Simulation summary

L10 PtPd, -0.5% (001) biaxial strain by PBEsol → out-of-plane strain normal to (001) 0.720 %
tetragonal ordered Zr0.5Ti0.5O2 in I-4m2, +1% (001) biaxial strain by PBE → out-of-plane strain normal to (001) -1.275 %
tetragonal La2Sb in I4/mmm, +1.6% (001) biaxial strain by PBEsol → out-of-plane strain normal to (001) -1.004 %
tetragonal MgNd2Cu2 in P4/mbm, -0.8% (001) biaxial strain by PBEsol → out-of-plane strain normal to (001) 1.096 %
chalcopyrite zinc germanium phosphide in I-42d, -1% (001) biaxial strain by r2SCAN → out-of-plane strain normal to (001) 0.899 %
tetragonal ordered Sn0.25Si0.25Ge0.5 in P-4m2, +2% (001) biaxial strain by PBE → out-of-plane strain normal to (001) -1.594 %
tetragonal ordered Sn0.5Ge0.5C7 in P-4m2, -1% (001) biaxial strain by PBE → out-of-plane strain normal to (001) 0.483 %
SnGeSi14 in P-42m, -0.8% biaxial strain in the (001) plane by PBE → out-of-plane strain normal to (001) 0.609 %
tetragonal Ta2Co in I4/mcm, -1% (001) biaxial strain by PBE → out-of-plane strain normal to (001) 0.779 %
ZrSiS in P4/nmm, +2.4% biaxial strain in the (001) plane by PBEsol → out-of-plane strain normal to (001) -1.312 %
tetragonal Fe13Co3 in P4/mmm, +1.5% (001) biaxial strain by PBE → out-of-plane strain normal to (001) -1.551 %
tetragonal La2AuCoSb4 in P-4m2, +0.75% (001) biaxial strain by LDA → out-of-plane strain normal to (001) -0.981 %
tetragonal LaPd2As2 in I4/mmm, +2% (001) biaxial strain by LDA → out-of-plane strain normal to (001) -2.372 %
tetragonal Na2Ni2CS in P4mm, +2% (001) biaxial strain by PBEsol → out-of-plane strain normal to (001) -2.617 %
Cd2SeTe in P-4m2, +3% biaxial strain in the (001) plane by PBEsol → out-of-plane strain normal to (001) -4.404 %
tetragonal CuSn3O4 in P4mm, +0.5% (001) biaxial strain by rev-vdW-DF2 → out-of-plane strain normal to (001) -0.592 %